Calculated properties

- WSnS3Se, 2D sheet: GGA-PBEsol electronic density of states near the Fermi level (within about 0.2 eV) 0.327 states/eV per atom
- La2Co2I (No. 187): LAK electronic density of states near the Fermi level (within about 0.2 eV) 0.665 states/eV per atom
- A15 Zr3Au (Pm-3n), +2% biaxial strain in the (110) plane, other dimensions held: optB88-vdW electronic density of states near the Fermi level (within about 0.2 eV) 1.161 states/eV per atom
- Li2AuPtCd4 (No. 160): GGA-PBE electronic density of states near the Fermi level (within about 0.2 eV) 0.286 states/eV per atom
- AuGaSeTe (No. 160), (0001) biaxial strain, ε = +0.5%: AM05 electronic density of states near the Fermi level (within about 0.2 eV) 0.176 states/eV per atom, mean Fermi speed 3.380 10⁵ m/s, strain energy per atom 0.477 meV atom⁻¹, avg. in-plane stress (+ = tension) 0.551 GPa
- LuYNi4Si4 (No. 12), +1.5% (001) biaxial strain, out-of-plane dimension fixed: WC electronic density of states near the Fermi level (within about 0.2 eV) 0.625 states/eV per atom
- gamma-ZrH: SCAN electronic density of states near the Fermi level (within about 0.2 eV) 0.473 states/eV per atom, mean Fermi speed 3.951 10⁵ m/s
- NbMoCo6 (No. 187): LDA (VWN) electronic density of states near the Fermi level (within about 0.2 eV) 1.062 states/eV per atom, maximum site-projected spin moment 0.000 μB